Calculated properties

r2SCAN meta-GGA run on ZrNi4Zn [F-43m], (110) surface, no spin finished: surface energy = 2.27 J/m2
r2SCAN+rVV10 run on OsIn2Ga [P42/mnm], (212) surface (remark: may be polar) finished: surface energy = 1.52 J/m2
r2SCAN meta-GGA run on Au6AlSe2 [C2] finished: volume = 21.1 Å³/atom
GGA-PBEsol run on ZrSnO4 [P2/c], (11-1) surface finished: surface energy = 1.22 J/m2
r2SCAN meta-GGA run on hexagonal Zr₂CO [P6₃/mmc, No. 194] finished: bulk modulus = 209 GPa
r2SCAN meta-GGA run on orthorhombic Ba₂CdAs₂ [Cmc2₁, No. 36] finished: density = 5.42 g/cm³, energy above competing phases = -70 meV/atom, cohesive energy = 3.34 eV/atom
r2SCAN+rVV10 run on rhombohedral KPb₁₂MoS₁₄ [R3̄, No. 148], (101̄1) surface finished: surface energy = 0.45 J/m2
HSE06 hybrid DFT run on monoclinic Ag₂HgSiTe₂Se₂ [C2, No. 5] finished: complexity factor of the holes in HSE06 = 1.1, hole mass in HSE06, in the lightest direction = 0.27 mₑ, hole mass in HSE06, in the heaviest direction = 1.78 mₑ, least vertical distance from the holes' band to the next, near its edge, in HSE06 = 0.16 eV, assured complexity factor of the holes in HSE06 = 1.1, assured density-of-states mass of the holes in HSE06 = 0.49 mₑ